DFT results

When the (114) surface of TmCuAs2 (I4/mmm) is calculated with PET-MAD, the adsorption energy of whole H2 by a learned potential, which relaxed the structures is -0.16 eV.
We ran LDA on the La contact to InP(110) with 3 monolayers of interfacial MgSe and found that its electron barrier is 0.352 eV and its work of separation is 1.18 J/m².
When the (110) surface of AcB4O6N (Pmn21) is calculated with r2SCAN meta-GGA, the surface energy is 0.98 J/m².
When Sn3Sb2Se6 (Pnma) is calculated with r2SCAN meta-GGA, the volume is 28.7 Å³ per atom.
We ran GW (G₀W₀@r²SCAN) on Ba₂Be₄Al₂O₉ (P-62c) and found that its calculated band gap is 6.62 eV.
When SrPd₃ (Pm-3m) is calculated with DFT (PBE), the formation energy is -0.35 eV per atom.
When kyanite (Al₂SiO₅) is calculated with r2SCAN meta-GGA, the magnetic moment is 0.00 μB per atom.
When Al2O3: α-Al2O3 with 4 N added and 2 O removed, in charge state −2, structure 018530 is calculated with PBEsol, the energy from the start is -1.92 eV.
When CaCuAs (P63/mmc) is calculated with r2SCAN meta-GGA, the volume is 19.8 Å³ per atom.
We ran PBEsol on TiN: the TiN(001) surface with 1 Cl, 1 O and 1 Ti added, structure a7f7f5 and found that its energy from the start is -0.62 eV.
When a neutral O-site vacancy in chromium trioxide (Ama2) is calculated with r²SCAN+U, the change of the net moment by a vacancy is 2 μB.
When Sb on Te's site in Sr8(CN2)Te7 (R-3m) is calculated with r²SCAN+rVV10, the width of the defect's emission band at half its height, at 300 K is 0.35 eV and the defect's Huang-Rhys factor is 24.1.
When Th₂TlCN (I-4m2) is calculated with r2SCAN meta-GGA, the mean surface energy of the equilibrium shape is 0.83 J/m², the flatness of the equilibrium shape is 1.91, the elongation of the equilibrium shape is 1 and the formation energy of a 5 nm particle is -0.636 eV per atom.
When K₂Na₈O₅ (I4/m) is calculated with r2SCAN meta-GGA, the volume is 15.4 Å³ per atom.
When GaAs, doped with 10^20.18 cm⁻³ Be, grown at 900 °C with anion share 0.6 is calculated with HSE (33% exact exchange) with Kumagai-Oba correction, the acceptor level is 0.0205 eV.
We ran r²SCAN+rVV10 on 1T-lithium titanium disulfide (P-3m1) and found that its density is 3.11 g/cm³, its energy above competing phases is -37 meV/atom, its cohesive energy is 4.82 eV/atom and its states at Fermi level is 0.33 per eV per atom.